{"formula": "AuSbS2", "sg": "P-1", "xc": "r²SCAN+rVV10 shifted to the HSE06 gap", "computed absorption edge offset above Eg [eV]": 0.16, "direct optical absorption onset E_onset at 10 μm⁻¹ [eV]": 2.66, "absorption coefficient at 589 nm from direct transitions [per μm]": 1.8, "theoretical maximum power conversion efficiency of a 0.5 μm thick solar cell from direct absorption [%]": 20.4}
{"formula": "Ti5Pd6Sn", "sg": "Immm", "xc": "r²SCAN", "average QTAIM charge of Ti [e]": 1.28, "average QTAIM charge of Pd [e]": -1.09, "average QTAIM charge of Sn [e]": 0.12}
{"formula": "V2CrB2", "sg": "P4/mbm", "xc": "r²SCAN", "μ0M [T]": 0.034, "spin polarization at the Fermi level [%]": -34}
{"formula": "ZrTe3 (zirconium tritelluride)", "sg": "Cmcm", "xc": "r²SCAN+rVV10", "DOS at EF with SOC [per eV per atom]": 0.29}